{"formula": "Pd8Te2S", "sg": "C2/m", "xc": "HSE06", "calculated E_gap [eV]": 0.00}
{"formula": "ordered Ba0.25Sr0.75Al2", "sg": "R3m, #160", "xc": "r²SCAN", "plasma frequency [eV]": 4.75, "root-mean-square Fermi velocity [×10⁵ m/s]": 6.63, "electrical resistivity times electron MFP [×10⁻¹⁶ Ω m²]": 14.9, "lowest Drude plasma frequency [eV]": 4.49, "ħω_p (max) [eV]": 4.88, "ρλ product along the best axis [×10⁻¹⁶ Ω m²]": 14.2}
{"formula": "La2IrIn8", "sg": "P4/mmm", "case": "193Ir Mössbauer spectrum", "xc": "r²SCAN", "iridium isomer shift referenced to metallic iridium [mm/s]": -0.76}
{"formula": "C20H20N2O8", "sg": "P-1, #2", "xc": "r2SCAN+SOC", "valence-band spin splitting Δ_v [meV]": 0.00, "VB spin-splitting coefficient α [eV Å]": 0.00, "spin-orbit-induced spin splitting in the conduction band [meV]": 0.00, "linear spin-splitting coefficient of the conduction band [eV Å]": 0.00}
{"formula": "CaCo2O10P2", "sg": "Fddd, #70", "xc": "r2SCAN+U", "magnitude of C_Q(Co) [MHz]": 131, "highest nuclear quadrupole resonance frequency of cobalt [MHz]": 25.9, "P-site V_zz [×10²¹ V/m²]": 1.77, "phosphorus electric field gradient (EFG) asymmetry parameter": 0.52}
{"formula": "Sn7Fe2Ca6", "sg": "C2/m, #12", "xc": "r²SCAN", "total magnetic moment per atom [μB/atom]": 0.00}
{"formula": "RbMoH2Cl8", "sg": "P-1", "xc": "r2SCAN+U+rVV10", "ΔE_hull [meV/atom]": 32, "mass density [g/cm³]": 2.53}
{"formula": "V2ScBiO8", "sg": "P-3m1, #164", "xc": "r²SCAN", "V–O nearest-neighbor distance [Å]": 1.62, "Sc–O nearest-neighbor distance [Å]": 2.10, "Bi–O nearest-neighbor distance [Å]": 2.42}
{"formula": "Au8Sc", "sg": "I4/mmm, #139", "xc": "r²SCAN", "average QTAIM charge of Sc [e]": 1.76, "average QTAIM charge of Au [e]": -0.22}
{"formula": "strontium tantalum oxynitride", "sg": "Pmc2_1, #26", "xc": "r²SCAN", "volume [A^3/atom]": 13.2}
{"formula": "UBaKBr6", "sg": "P-31c, #163", "xc": "HSE06", "largest magnitude of the magnetisation integrated over one U-centred atomic sphere [μ_B]": 2.79}
{"formula": "C13H13CuKN2O3S", "sg": "P-1", "xc": "r2SCAN+rVV10", "K-site V_zz [×10²¹ V/m²]": 2.53, "potassium electric field gradient (EFG) asymmetry parameter": 0.96, "magnitude of C_Q(K) [MHz]": 3.69, "highest nuclear quadrupole resonance frequency of potassium [MHz]": 2.11, "Cu-site V_zz [×10²¹ V/m²]": -5.31, "copper electric field gradient (EFG) asymmetry parameter": 0.79}
{"formula": "ZnFe14Si", "sg": "P4/mmm, #123", "xc": "r²SCAN", "plasma frequency [eV]": 4.47, "root-mean-square Fermi velocity [×10⁵ m/s]": 3.98, "electrical resistivity times electron MFP [×10⁻¹⁶ Ω m²]": 12.7, "lowest Drude plasma frequency [eV]": 4.34, "ħω_p (max) [eV]": 4.73, "ρλ product along the best axis [×10⁻¹⁶ Ω m²]": 12.0}
{"formula": "LaCa5N4", "sg": "C2/m, #12", "xc": "r²SCAN", "modulus of rigidity (G) [GPa]": 36.0, "tensile modulus [GPa]": 90.1, "Poisson's ratio ν": 0.25, "mass density [g/cm³]": 3.20, "K [GPa]": 59.3, "A^U": 0.46}
{"formula": "HgNaKS2", "sg": "Cmme, #67", "xc": "r2SCAN+rVV10 shifted to the HSE06 gap", "direct-transition absorption onset at α = 1 × 10⁴ cm⁻¹ [eV]": 3.58, "calculated offset of the absorption onset above the band gap [eV]": 0.48, "direct-transition absorption onset at α = 10 × 10⁴ cm⁻¹ [eV]": 3.92, "absorption coefficient at 589 nm from direct transitions [per μm]": 0.00, "maximum theoretical PV efficiency for a 0.5-micrometer-thick absorber (direct absorption only) [%]": 1.1}
{"formula": "Au6Sr5", "sg": "Cmmm, #65", "xc": "r²SCAN", "n(Au 5d) per atom summed over filled states": 9.9, "occupied Au 5d band center relative to the Fermi level [eV]": -4.61}
{"formula": "Pd14VMg", "sg": "P4/mmm, #123", "xc": "r²SCAN", "ΔE_f [eV/atom]": -0.21}
{"formula": "Al6Zn2Ni", "sg": "P-62m, #189", "xc": "r²SCAN", "resistivity × MFP, worst axis [×10⁻¹⁶ Ω m²]": 16.1}
{"formula": "PtTa2S6", "sg": "C2/m, #12", "xc": "r2SCAN+rVV10", "450 nm reflectance [%]": 32, "550 nm reflectance [%]": 32, "633 nm reflectance [%]": 29, "650 nm reflectance [%]": 29}
{"formula": "ScNbCoRu", "sg": "P4mm", "xc": "r²SCAN", "450 nm reflectance [%]": 55, "550 nm reflectance [%]": 54, "633 nm reflectance [%]": 51, "650 nm reflectance [%]": 51}
{"formula": "Al6PtPd5", "sg": "Immm, #71", "xc": "r²SCAN", "modulus of rigidity (G) [GPa]": 58.4, "tensile modulus [GPa]": 158, "Poisson's ratio ν": 0.35, "mass density [g/cm³]": 8.64, "K [GPa]": 176, "A^U": 1.7}
{"formula": "CuCaBaGe2Si", "sg": "Fmmm, #69", "xc": "r²SCAN", "CIE L*": 72, "a* coordinate in CIELAB color space": -1, "b*": 0.00, "C* value in CIELAB color space": 1}
{"formula": "Ni12Mg2P7", "sg": "P-6, #174", "xc": "r²SCAN", "ΔE_f [eV/atom]": -0.58}
{"formula": "FeCuF6", "sg": "Fm-3m, #225", "xc": "r2SCAN+U", "local magnetic moment on Cu [μ_B]": -1.20, "local magnetic moment on Fe [μ_B]": 3.97}